Within rev-vdW-DF2, an ultrathin sheet of rhombohedral MnNiTe<sub>2</sub> (space group #160) (2 ML) is found to have an average nearest-neighbour interatomic distance of 2.561 Å, a vertical distance between the top and bottom atoms of 10.67 Å and a mean interlayer distance of 6.869 Å.
The (100) surface plane of orthorhombic CoAl (space group #59) (5.4 Å thick) was studied in GGA-PBE, where its net magnetization equals 0.5 μB per atom.
Within PBE+D3(BJ), the point defect Te<sub>Bi</sub> in tetragonal In<sub>2</sub>SbBi (space group #99) (1 of 8 replaced) (remark: doubtful) is found to have a DOS near E<sub>F</sub> (about ±0.4 eV) of 0.297 states/eV per atom.
The (11-20) surface of InBAs2 (space group R3m) (5.7 Å film) was studied in LDA, where its VBM depth below vacuum equals 4.4 eV.